DFT results

With r2SCAN + Landauer transport, we obtain for the Σ27 (552)[1-10] symmetric tilt grain boundary in bcc W (remark: this method missed its lab check) a Sharvin-corrected specific resistance of 1.77 fΩ m², a mean reflection coefficient for electrons of 59.4 % and an areal Landauer conductance of 0.3352 ×10¹⁵ S/m².
With PBEsol + Landauer transport, we obtain for the asymmetric 61.9° grain boundary (1 -5 5)/(-7 -1 1) (Σ17) in fcc Rh (remark: the same calculation in r2SCAN missed its lab check) a Sharvin-corrected specific resistance of 0.345 fΩ m², a mean electron reflection probability for incidence from the (1 -5 5) grain of 43.7 %, a mean electron reflection probability for incidence from the (-7 -1 1) grain of 45.2 % and an areal Landauer conductance of 1.288 ×10¹⁵ S/m².
With LAK + Landauer transport, we obtain for the Σ39 (752)[-111] symmetric tilt grain boundary in fcc Cu (remark: the same calculation in r2SCAN missed its lab check) a Sharvin-corrected specific resistance of 0.151 fΩ m², a mean reflection coefficient for electrons of 14.8 % and an areal Landauer conductance of 0.9789 ×10¹⁵ S/m².
Calculations on the Σ9 (111)/(-1-15)[1-10] asymmetric tilt grain boundary in bcc Mo with LAK + Landauer transport (remark: the same calculation in r2SCAN missed its lab check) yield a Sharvin-corrected specific resistance of 1.14 fΩ m², a mean electron reflection probability for incidence from the (111) grain of 56.7 %, a mean electron reflection probability for incidence from the (-1-15) grain of 57.7 % and an areal Landauer conductance of 0.5030 ×10¹⁵ S/m².
Calculations on the asymmetric 22.6° grain boundary (13 -11 3)/(7 13 -9) (Σ13) in fcc Ir with r2SCAN + Landauer transport (remark: this method missed its lab check) yield a Sharvin-corrected specific resistance of 0.553 fΩ m², a mean electron reflection probability for incidence from the (13 -11 3) grain of 52.7 %, a mean electron reflection probability for incidence from the (7 13 -9) grain of 51.7 % and an areal Landauer conductance of 0.9450 ×10¹⁵ S/m².